We ran PBEsol+D3 on Bi<sub>2</sub>CaSrO<sub>6</sub> (R3) and found that its formation energy is -2.04 eV/atom.
When the (100) facet of Cu<sub>2</sub>MgGeSe<sub>4</sub> (I-42m) (11.4 Å film) is calculated with PBEsol+D3, the electron affinity is 4.85 eV.